Simulation summary

Task: estimate the PBEsol result for La2TeSeHF (space group Imm2).
Answer: electron effective mass 0.30 mₑ

Q: What does sX-LDA give for In<sub>2</sub>Ga<sub>2</sub>AsP<sub>2</sub>Sb (space group No. 3)?
A: The electron effective mass is 0.05 mₑ.

Q: What does r²SCAN+D3(BJ)-ATM give for Li<sub>2</sub>InAlSe<sub>3</sub>S (space group No. 8)?
A: The electron effective mass is 0.24 mₑ.

Q: What does MGGAC give for InGa4P3As2 (space group R3m)?
A: The electron effective mass is 0.23 mₑ.

Q: What does SCAN+rVV10 give for K2SiGeH6 (space group Pm)?
A: The electron effective mass is 0.70 mₑ.

Task: estimate the r²SCAN+D3(BJ) result for Al2AsPSe8 (space group C2) (remark: doubtful: it relaxed to a cell whose proportions differ from the given one's by over 8%).
Answer: electron effective mass 0.78 mₑ

Task: estimate the optB88-vdW result for Ag<sub>4</sub>Al<sub>4</sub>S<sub>5</sub>O<sub>3</sub> (space group No. 1).
Answer: electron effective mass 0.27 mₑ

Q: What does rev-vdW-DF2 give for AlSiTe (space group No. 166) (remark: doubtful)?
A: The electron effective mass is 0.40 mₑ.

Task: estimate the LDA result for Al<sub>6</sub>Si<sub>5</sub> (space group No. 167).
Answer: electron effective mass 0.25 mₑ

Q: What does LDA give for ordered Cs<sub>0.5</sub>K<sub>1.5</sub>S (space group No. 115)?
A: The electron effective mass is 0.34 mₑ.

Q: What does r²SCAN give for KTlTeSe4 (space group Cm)?
A: The electron effective mass is 0.30 mₑ.

Task: estimate the HISS+SOC result for BeHg<sub>3</sub>S<sub>4</sub> (space group No. 215).
Answer: electron effective mass 0.17 mₑ

Task: estimate the mTASK result for AuCd<sub>2</sub>InS<sub>4</sub> (space group No. 121).
Answer: electron effective mass 0.17 mₑ

Q: What does PBEsol give for Cd<sub>4</sub>Mg<sub>2</sub>STe<sub>5</sub> (space group No. 156)?
A: The electron effective mass is 0.10 mₑ.

Q: What does PBEsol give for GaSc<sub>2</sub>Al<sub>2</sub>N<sub>5</sub> (space group No. 5)?
A: The electron effective mass is 1.15 mₑ.

Task: estimate the r²SCAN+D4 result for AgAsO3 (space group C2/m).
Answer: electron effective mass 0.29 mₑ

Task: estimate the PBEsol result for LiSc<sub>2</sub>O<sub>3</sub>H (space group No. 71).
Answer: electron effective mass 0.70 mₑ

Q: What does PBEsol give for KLiCdS<sub>2</sub> (space group No. 119)?
A: The electron effective mass is 0.24 mₑ.

Q: What does AM05 give for Cs<sub>2</sub>Pb<sub>2</sub>I<sub>3</sub>Cl<sub>2</sub>Br (space group No. 38)?
A: The electron effective mass is 0.19 mₑ.

Q: What does r²SCAN give for SrPdO<sub>3</sub> (space group No. 186)?
A: The electron effective mass is 1.74 mₑ.

Task: estimate the PBEsol result for BaFeSO<sub>6</sub> (space group No. 149) (remark: doubtful: the gap is so narrow that the bands may be inverted).
Answer: electron effective mass 5.14 mₑ

Task: estimate the HSE06 result for W<sub>2</sub>SO<sub>5</sub> (space group No. 99) (remark: doubtful).
Answer: electron effective mass 0.32 mₑ

Q: What does AM05 give for LaAuCdSb<sub>2</sub> (space group No. 156)?
A: The electron effective mass is 0.09 mₑ.

Task: estimate the r²SCAN+D3(BJ)-ATM result for Bi<sub>3</sub>SbO<sub>2</sub>S<sub>4</sub> (space group No. 8).
Answer: electron effective mass 0.43 mₑ

Q: What does rev-vdW-DF2 give for CsSrIrH6 (space group F-43m)?
A: The electron effective mass is 0.86 mₑ.

Task: estimate the SCAN result for LiScPtSi (space group No. 216) (remark: doubtful).
Answer: electron effective mass 2.57 mₑ

Q: What does LDA give for Cu<sub>2</sub>TeI<sub>6</sub> (space group No. 148)?
A: The electron effective mass is 0.33 mₑ.

Q: What does r²SCAN give for MgSnCl6 (space group R-3)?
A: The electron effective mass is 0.78 mₑ.

Q: What does HSE06+D3(BJ) give for GeGaAsSe (space group No. 156) (remark: doubtful)?
A: The electron effective mass is 0.24 mₑ.

Q: What does PBEsol give for MnGeF<sub>6</sub> (space group No. 2)?
A: The electron effective mass is 0.61 mₑ.

Q: What does r²SCAN+D3(BJ)-ATM give for Al<sub>4</sub>GeO<sub>8</sub> (space group No. 12)?
A: The electron effective mass is 0.43 mₑ.

Task: estimate the r²SCAN+D3(BJ)-ATM result for TiAsPS6 (space group R3).
Answer: electron effective mass 2.30 mₑ